Calculated properties

According to PBEsol on rescaled r2SCAN geometries, a freestanding 0.73-nm-thick (111)-oriented thin film of molybdenum [Im-3m, No. 229] ([1-21] transport, 8 ML slab, 300 K) (remark: not checked against measurements) has a width-normalized ballistic conductance at ΔE_F = -0.2 eV of 7.51 G₀/nm, a width-normalized ballistic conductance at ΔE_F = -0.1 eV of 7.31 G₀/nm, a width-normalized ballistic conductance at ΔE_F = +0.1 eV of 4.80 G₀/nm and a width-normalized ballistic conductance at ΔE_F = +0.2 eV of 4.89 G₀/nm.
At the RPBE on rescaled r2SCAN geometries level, a freestanding 1.74-nm-thick (110)-oriented thin film of elemental silver [Fm-3m, No. 225] ([1-10] transport, 12 ML slab, 300 K) (remark: not checked against measurements) shows a width-normalized ballistic conductance at ΔE_F = -0.2 eV of 19.4 G₀/nm, a width-normalized ballistic conductance at ΔE_F = -0.1 eV of 19.6 G₀/nm, a width-normalized ballistic conductance at ΔE_F = +0.1 eV of 20.3 G₀/nm and a width-normalized ballistic conductance at ΔE_F = +0.2 eV of 20.4 G₀/nm.
According to RPBE on rescaled r2SCAN geometries, a freestanding 1.11-nm-thick (001)-oriented thin film of nickel monosilicide [Pnma, No. 62] (16-atomic-layer slab, both surfaces Si-terminated, unrelaxed spacing of 0.59 Å to the subsurface Ni layer, T = 300 K, transport along [100]) (remark: not checked against measurements) has a G_ball/W of 6.09 G₀/nm, an area-specific ballistic conductance G_bal/A of 0.417 ×10¹⁵ S/m², a specific ballistic conductance (G/A) divided by its bulk value of 0.654 and a conductivity relative to bulk at the same constant relaxation time of 0.405.
At the PBEsol + non-self-consistent spin-orbit coupling on rescaled r2SCAN geometries level, a freestanding 1.12-nm-thick (10-10)-oriented thin film of molybdenum phosphide [P-6m2, No. 187] (asymmetric slab of 8 atomic layers, ordered N adlayer of 9.7 atoms/nm² on the P-terminated top surface, T = 300 K, transport along [1-210]) (remark: not checked against measurements) shows a G_ball/W of 8.29 G₀/nm, an area-specific ballistic conductance G_bal/A of 0.577 ×10¹⁵ S/m², a specific ballistic conductance (G/A) divided by its bulk value of 0.920, a conductivity relative to bulk at the same constant relaxation time of 0.719 and a ballistic conductance ratio G/G_clean (same crystallographic direction) of 1.03.
According to r2SCAN, a free-standing 0.94 nm thick (111) film of Al3Sc [Pm-3m] (4 atomic layers, 300 K, current along [1-21]) (remark: not checked against measurements) has a G_ball/W of 6.14 G₀/nm, an area-specific ballistic conductance G_bal/A of 0.504 ×10¹⁵ S/m², a specific ballistic conductance (G/A) divided by its bulk value of 0.896 and a conductivity relative to bulk at the same constant relaxation time of 0.435.
According to RPBE on rescaled r2SCAN geometries, a freestanding 1.78-nm-thick (111)-oriented thin film of iridium [Fm-3m, No. 225] ([10-1] transport, 8 ML slab, 300 K) (remark: not checked against measurements) has a G_ball/W of 39.2 G₀/nm, an area-specific ballistic conductance G_bal/A of 1.69 ×10¹⁵ S/m², a specific ballistic conductance (G/A) divided by its bulk value of 0.849 and a conductivity relative to bulk at the same constant relaxation time of 0.711.
At the r2SCAN level, a freestanding 0.76-nm-thick (10-10)-oriented thin film of tungsten carbide [P-6m2, No. 187] (6 atomic layers thick, inequivalent surfaces, C termination on top, current in the [1-210] direction at 300 K) (remark: not checked against measurements; a lower magnetic state may have been missed; magnetic here, unlike the bulk, perhaps spuriously; functionals differ widely on its moments) shows a G_ball/W of 10.2 G₀/nm, an area-specific ballistic conductance G_bal/A of 1.04 ×10¹⁵ S/m², a specific ballistic conductance (G/A) divided by its bulk value of 3.94, a conductivity relative to bulk at the same constant relaxation time of 3.91 and a percentage of ballistic conductance carried by majority-spin electrons of 43 %.
At the PBEsol on rescaled r2SCAN geometries level, a freestanding 0.9-nm-thick (010)-oriented thin film of titanium disilicide [Cmcm, No. 63] (6-atomic-layer slab, both surfaces Si-terminated, unrelaxed spacing of 1.99 Å to the subsurface Ti layer, T = 300 K, transport along [100]) (remark: not checked against measurements) shows a width-normalized ballistic conductance at ΔE_F = -0.2 eV of 10.8 G₀/nm, a width-normalized ballistic conductance at ΔE_F = -0.1 eV of 11.3 G₀/nm, a width-normalized ballistic conductance at ΔE_F = +0.1 eV of 8.64 G₀/nm and a width-normalized ballistic conductance at ΔE_F = +0.2 eV of 7.76 G₀/nm.
At the PBEsol on rescaled r2SCAN geometries level, a free-standing 0.5 nm thick (100) film of CuAl2 [I4/mcm] (5 atomic layers, both faces Al-terminated and cut 1.09 Å above the next Al layer, 300 K, current along [001]) (remark: not checked against measurements) shows a width-normalized ballistic conductance at ΔE_F = -0.2 eV of 10.4 G₀/nm, a width-normalized ballistic conductance at ΔE_F = -0.1 eV of 9.90 G₀/nm, a width-normalized ballistic conductance at ΔE_F = +0.1 eV of 8.75 G₀/nm and a width-normalized ballistic conductance at ΔE_F = +0.2 eV of 8.07 G₀/nm.
At the r2SCAN on rescaled PBEsol geometries level, a free-standing 1.2 nm thick (110) film of CoAl [Pm-3m] (6 atomic layers, with 8.9 F atoms/nm² adsorbed in an ordered layer on the top face, 300 K, current along [1-10]) (remark: not checked against measurements) shows a width-normalized ballistic conductance at ΔE_F = -0.2 eV of 6.69 G₀/nm, a width-normalized ballistic conductance at ΔE_F = -0.1 eV of 6.41 G₀/nm, a width-normalized ballistic conductance at ΔE_F = +0.1 eV of 4.48 G₀/nm and a width-normalized ballistic conductance at ΔE_F = +0.2 eV of 4.45 G₀/nm.
At the r2SCAN level, a freestanding 1.42-nm-thick (110)-oriented thin film of nickel monoaluminide [Pm-3m, No. 221] ([001] transport, 7 ML slab, 300 K) (remark: not checked against measurements) shows a width-normalized ballistic conductance at ΔE_F = -0.2 eV of 16.9 G₀/nm, a width-normalized ballistic conductance at ΔE_F = -0.1 eV of 17.2 G₀/nm, a width-normalized ballistic conductance at ΔE_F = +0.1 eV of 17.5 G₀/nm and a width-normalized ballistic conductance at ΔE_F = +0.2 eV of 17.2 G₀/nm.
According to PBEsol + non-self-consistent spin-orbit coupling on rescaled r2SCAN geometries, a freestanding 2.93-nm-thick (100)-oriented thin film of PtAl [P213, No. 198] (slab of 24 atomic layers ending in Al/Pt on each side, both truncated 0.92 Å above the next Al/Pt plane, 300 K, current flow along the in-plane <100> axis of higher conductance) (remark: not checked against measurements) has a G_ball/W of 6.35 G₀/nm, an area-specific ballistic conductance G_bal/A of 0.168 ×10¹⁵ S/m², a specific ballistic conductance (G/A) divided by its bulk value of 0.852 and a conductivity relative to bulk at the same constant relaxation time of 0.815.
At the RPBE on rescaled r2SCAN geometries level, a freestanding 1.13-nm-thick (110)-oriented thin film of cobalt disilicide [Fm-3m, No. 225] (6 atomic layers thick, top surface covered by an ordered fluorine overlayer at 5 atoms nm⁻², T = 300 K, current ∥ [1-10]) (remark: not checked against measurements) shows a width-normalized ballistic conductance at ΔE_F = -0.2 eV of 8.52 G₀/nm, a width-normalized ballistic conductance at ΔE_F = -0.1 eV of 8.02 G₀/nm, a width-normalized ballistic conductance at ΔE_F = +0.1 eV of 8.56 G₀/nm and a width-normalized ballistic conductance at ΔE_F = +0.2 eV of 8.28 G₀/nm.
According to RPBE on rescaled r2SCAN geometries, a free-standing 0.62 nm thick (111) film of Cu [Fm-3m] (3 atomic layers, with 9 Cl atoms/nm² adsorbed in an ordered layer on the top face, 300 K, current along [1-21]) (remark: not checked against measurements; the adsorbed atoms are so close that they probably repel and overlap) has a G_ball/W of 8.80 G₀/nm, an area-specific ballistic conductance G_bal/A of 1.07 ×10¹⁵ S/m², a specific ballistic conductance (G/A) divided by its bulk value of 0.999, a conductivity relative to bulk at the same constant relaxation time of 0.829 and a ballistic conductance ratio G/G_clean (same crystallographic direction) of 0.959.
According to RPBE on rescaled r2SCAN geometries, a freestanding 3.01-nm-thick (111)-oriented thin film of rhodium aluminide [Pm-3m, No. 221] (35 atomic layers, Al-terminated on both sides, T = 300 K, transport along [10-1]) (remark: not checked against measurements) has a G_ball/W of 14.6 G₀/nm, an area-specific ballistic conductance G_bal/A of 0.371 ×10¹⁵ S/m², a specific ballistic conductance (G/A) divided by its bulk value of 0.883 and a conductivity relative to bulk at the same constant relaxation time of 0.675.
At the PBEsol on rescaled r2SCAN geometries level, a freestanding 2.27-nm-thick (110)-oriented thin film of tungsten disilicide [I4/mmm, No. 139] ([1-1-1] transport, 10 ML slab, 300 K) (remark: not checked against measurements) shows a G_ball/W of 9.25 G₀/nm, an area-specific ballistic conductance G_bal/A of 0.316 ×10¹⁵ S/m², a specific ballistic conductance (G/A) divided by its bulk value of 1.88 and a conductivity relative to bulk at the same constant relaxation time of 0.983.